Simulation summary

We ran rev-vdW-DF2 on the reaction Hf(cyclo[CCHCHCHCH])CpCl2* → HfCpCl2* + cyclo[CCHCHCHCH]* on Hf/N-terminated HfN(100) (remark: the saddle is mainly another motion than the bond's breaking) and found that its d(Hf–C) at the transition state for the bond being cleaved is 2.61 Å, its TS imaginary mode frequency with a frozen slab (absolute value) is 29 cm^-1, its total net Bader charge of the adsorbed species in the TS geometry is -1.45 e and its zero-point vibrational energy correction to the forward reaction barrier is 0.01 eV.